tetragonal TiPd2Zn3 in P4mm, no. 99, (110) slab, 4.5 Å film; HSE06; magnetic moment per atom: 0.2 Bohr magnetons per atom
hexagonal PbS in P63/mmc, no. 194, Bi substituting for Pb, 1 in 18; MS0 (remark: doubtful: it includes the strain energy of another functional's geometry); substitutional energy: 1.1 eV
orthorhombic Ti4Mn3Rh in Pmmm, no. 47, Cu substituting for Mn (site 1 of 2), 1 in 12; r²SCAN (remark: doubtful); lattice parameter a: 3.011 Å; lattice constant b: 4.277 Å; unit-cell edge length c: 8.515 Å; average distance from the dopant site to its 8 nearest neighbors: 2.620 Å; ΔV_atom/V_atom: -0.002 %
tetragonal ScTi2PtN in I4/mcm, no. 140, (100) slab, 11.4 Å film; r2SCAN+SOC; electron work function: 3.1 eV
La2Al2Ge in Cmcm; rMS-RPBEl (remark: doubtful: it includes the strain energy of another functional's geometry); formation energy from the elements: -0.7 eV/atom
tetragonal Zn2SiO4 in I-42d, no. 122, W substituting for Si, 1 in 4; HSE12; calculated widest band gap in the vicinity of the Fermi level: 3.641 eV; calculated E_LUMO − E_HOMO: 0.829 eV; net spin magnetic moment per cell: 2 Bohr magnetons; maximum local spin moment: 0.951 Bohr magnetons; vs experiment: undoped Zn2SiO4 (willemite, R-3): band gap = 5.4 eV
tetragonal TiNb3C2N2 in I4/mmm, no. 139, (100) slab, 8.8 Å film; HSE06; electron work function: 3.3 eV
orthorhombic HfZrGe2 in Pmc21, no. 26, (010) slab, 16.0 Å film; r2SCAN+D3(BJ); density of states within about 0.2 eV of the Fermi energy: 0.575 states/eV per atom
monoclinic Ti4Ni4Ge3Si5 in Pm, no. 6, Co substituting for Ni (site 1 of 4), 1 in 8; HSE06; substitutional energy: 0.7 eV
tetragonal Sc3Rh2Pt in P4/mmm, no. 123; SevenNet-0 (machine-learned potential); elastic modulus C44: 27.41 GPa; polycrystalline Poisson's ratio ν (Hill average): 0.440; isotropic aggregate VP: 4.601 km/s; vt (polycrystal): 1.504 km/s; Debye temperature (elastic): 196.9 K
RhNiCu6 in P4/mmm, Ag substituting for Cu (next to 8 Cu and 4 Rh), 1 in 24; PBEsol; density of states within about 0.4 eV of the Fermi energy: 0.791 states/eV per atom
Hf4VN4 in I4/m, (110) surface, 19.5 Å film; HSE06; density of states within about 0.2 eV of the Fermi energy: 0.261 states/eV per atom
triclinic AgIn6Au5Sn3 in P1, no. 1, neutral Sn vacancy (site 2 of 3), 30-atom cell; PBEsol; density of states within about 0.4 eV of the Fermi energy: 0.365 states/eV per atom
rhombohedral CaRuGa2 in R-3m, no. 166, (11-20) slab, 8.4 Å film; PBEsol; electron work function: 4.3 eV
tetragonal Mg4AuCu in I422, no. 97, neutral Au vacancy, 48-atom cell, from the pure elements; SOGGA (remark: doubtful: it includes the strain energy of another functional's geometry); defect formation energy: 2.0 eV
tetragonal PdNi4Cu4 in I4/mmm, no. 139, (100) slab, 7.6 Å film; r²SCAN; calculated band-gap energy: 0.0 eV